Calculated properties

compound & space group & system & functional & remark & result \\
\hline
monoclinic Ga2O3 & - & complex of Zn at the Ga position and a Li interstitial defect, charge +2, spin 1, on the Ga site with 4 O at a mean 1.84 Å, about Cs symmetry, nucleus: Ga with 6 O at 1.92 to 2.06 Å, 2.02 Å from the atom with the most spin, mean of 2 alike & HSE & - & quadrupole coupling eQVzz/h of ⁶⁹Ga 12.1 MHz; field-gradient asymmetry η 0.41; net spin on the atom (in its Voronoi cell) -0.006 electrons; net s spin on the atom (in its PAW sphere) -0.003 electrons; net p spin on the atom (in its PAW sphere) -0.006 electrons \\
hexagonal Zr & P63/mmc & Zn interstitial defect & r²SCAN & not checked against measurements & solution energy (against bulk Zn) 1.66 eV \\
amorphous phase of In-Ga-Zn-O with 1:1:4 cation stoichiometry & - & O atom (neighbours Zn at 1.93 Å (which has 3 O), Zn at 2.04 Å (4 O), Zn at 2.06 Å (5 O), In at 2.09 Å (5 O); 2.81 Å from the defect) at an O vacancy with one H 2.3 Å away (charge 0; as H on metal; the missing O was bonded to 1 In and 3 Zn; the metals nearest to the vacant site are Zn at 1.7 Å, Zn at 1.8 Å, Zn at 1.8 Å, In at 2.3 Å and Ga at 3.6 Å) & HSE06 on r2SCAN geometries & a learned potential made the glass; it may ionize in a larger cell; this form is never the stable one in HSE06 & net s spin on the atom (in its PAW sphere) 0.005 electrons; net p spin on the atom (in its PAW sphere) 0.052 electrons \\
ceria (CeO2) & Fm-3m & Pt on Ce's site & HSE & - & distance from the Pt atom to its nearest neighbour, O (charge +6) 1.91 Å; displacement of the Pt atom from the lattice site (charge +6) 0.54 Å; distance from the Pt atom to its nearest neighbour, O (charge +2) 1.95 Å; displacement of the Pt atom from the lattice site (charge +2) 0.26 Å; distance from the Pt atom to its nearest neighbour, O (charge 0) 2.06 Å; displacement of the Pt atom from the lattice site (charge 0) 0.00 Å \\
gaseous N2F4 & - & name: tetrafluorohydrazine & binary-encounter-Bethe (BEB) theory on G0W0 levels//ωB97X-D3(BJ) & not checked against measurements & electron-impact ionization rate coefficient (Maxwellian electrons, kT = 2 eV) 2.1e-17 m³/s; electron-impact ionization rate coefficient (Maxwellian electrons, kT = 3 eV) 3.3e-16 m³/s; electron-impact ionization rate coefficient (Maxwellian electrons, kT = 5 eV) 3.7e-15 m³/s; electron-impact ionization rate coefficient (Maxwellian electrons, kT = 10 eV) 3e-14 m³/s \\
orthorhombic RhSi & Pnma & Ru at the Rh position & r²SCAN & - & Bader charge of Ru -0.69 e; magnetic moment of Ru 0 μB; relaxation volume -0.3 Å³; shortest Ru-Si distance 2.41 Å; shortest Ru-Rh distance 2.86 Å \\
Al3Ir & P63/mmc & free-standing 0.64 nm thick (11-20) film, 3 atomic layers, 300 K, current along [1-100] & PBEsol + non-self-consistent spin-orbit coupling on rescaled r2SCAN geometries & not checked against measurements & ballistic conductance per width (Fermi level shifted by -0.2 eV) 3.20 G₀/nm; ballistic conductance per width (Fermi level shifted by -0.1 eV) 3.77 G₀/nm; ballistic conductance per width (Fermi level shifted by +0.1 eV) 3.76 G₀/nm; ballistic conductance per width (Fermi level shifted by +0.2 eV) 3.41 G₀/nm \\
otherwise H-covered diamond(111) & - & reaction SiH2(g) → SiH2* (addition to dangling bonds; the Si atom bridges the two sites) at two neighbouring top atoms (bare C and bare C), 0.88 nm² cell & HSE06-D3(BJ)//r2SCAN+rVV10 & r2SCAN+rVV10 missed its lab check on barriers; a lower path may exist; a spin crossing wasn't calculated; a structure isn't fully relaxed; its electronic state is in doubt & transition-state energy (relative to the separated reactants) -2.84 eV \\
O-site-doped InGaZnO4 (R3m, Br/(Br + O) = 1.56 at.%, N_Br = 7.7×10²⁰ cm⁻³) & - & Ga–Zn layer-segregated crystal, periodically repeated neutral dopant, site next to 1 Ga and 3 Zn, fixed undoped r2SCAN cell, no spin–orbit coupling & LAK on r2SCAN geometries & not checked against measurements & theoretical band gap of the undoped host 1.978 eV \\
bare Al(111) & - & reaction F* + BF2* → BF3 (ligand's removal by a reducing agent's fragment; following BF3 → BF2* + F*; the grafted B is bonded to one Al of the surface), 1.10 nm² cell & transition-state theory on rev-vdW-DF2//r2SCAN+rVV10 & not checked against measurements & log10 of the rate constant of crossing the barrier in s⁻¹ (100 °C) 11.4; log10 of the rate constant of crossing the barrier in s⁻¹ (200 °C) 11.5; log10 of the rate constant of crossing the barrier in s⁻¹ (300 °C) 11.6; log10 of the rate constant of crossing the barrier in s⁻¹ (400 °C) 11.7 \\
As-doped GaN (P63mc, 2.78% of N sites substituted, 1.2×10²¹ cm⁻³) & - & non-SOC calculation, ordered array of neutral impurities, host at its undoped r2SCAN lattice constants & LAK on r2SCAN geometries & not checked against measurements & shift of the conduction band edge on doping (aligned at the host's cores) 0.063 eV; spectral weight kept by the conduction band edge 95 %; share of the conduction band edge on As 0.8 % \\
clean monoclinic ZrO2(-111) slab & - & Cl atom (in Cl5W; bonded to W; Cl-W 2.27 Å; one of 2 alike) of reacted WCl6 (split into Cl5W (on O and Zr) and Cl (on Zr)), θ = 0.75 nm⁻² & r2SCAN ΔSCF on r2SCAN+rVV10 geometries & not checked against measurements; other products may be lower; less sure, as electrons probably drifted into a level that the hole pulls down & core-level Cl 2p3/2 binding-energy shift (relative to Cl bonded to W in gaseous WCl6) -1.07 eV; final-state (screening) part of the Cl 2p3/2 shift (relative to Cl bonded to W in gaseous WCl6) -1.10 eV \\
monoclinic HfO2 & P21/c & Tc on Hf's site, charge 0, spin 3/2, about C1 symmetry, nucleus: Hf with 7 O at 2.04 to 2.22 Å, 3.17 Å from the atom with the most spin & HSE & hardly checked against measurements for such a metal; the isotropic part lacks core polarization & principal ¹⁷⁷Hf hyperfine value (smallest in size) 9.28 MHz; principal ¹⁷⁷Hf hyperfine value (middle in size) 9.74 MHz; principal ¹⁷⁷Hf hyperfine value (largest in size) 10.9 MHz \\
gaseous Al(NMe2)3 & - & name: tris(dimethylamido)aluminium & binary-encounter-Bethe (BEB) theory on G0W0 levels//ωB97X-D3(BJ) & not checked against measurements & total electron-impact ionization cross section at 70 eV 29.3 Å²; total electron-impact ionization cross section at 100 eV 28.3 Å²; total electron-impact ionization cross section at 200 eV 22.2 Å²; total electron-impact ionization cross section at 500 eV 12.9 Å²; total electron-impact ionization cross section at 1000 eV 7.79 Å² \\
dissociation of adsorbed AlH(CH3)2 into Al(CH3)2* and H* on Al-terminated Al3Ta(110) bearing 8.6 CH3 per nm² & - & surface cell area 1.4 nm² & harmonic transition-state theory on r2SCAN+rVV10//rev-vdW-DF2 & the same calculation in rev-vdW-DF2 missed its lab check on clean surfaces' barriers; an adsorbed state may be short-lived; the layer has a lower arrangement that the search missed; the layer rearranges into a higher form than its reference, and a lower one may exist & log10 of the forward rate constant in s⁻¹ (200 °C) -3.4; log10 of the forward rate constant in s⁻¹ (300 °C) -1.0; log10 of the forward rate constant in s⁻¹ (400 °C) 0.7 \\
gas-phase adduct of BBr3 with H2O2 preceding protonolysis to BBr2OOH and HBr & - & calculated as a singlet & ωB97X-D3(BJ) & - & B-Br distance (bond that the reaction breaks) 1.99 Å; B-Br Mayer bond order (bond that the reaction breaks) 1.15; H-O distance (bond that the reaction breaks) 0.99 Å; H-O Mayer bond order (bond that the reaction breaks) 0.91; B-O distance (bond that the reaction forms) 1.64 Å; B-O Mayer bond order (bond that the reaction forms) 0.77 \\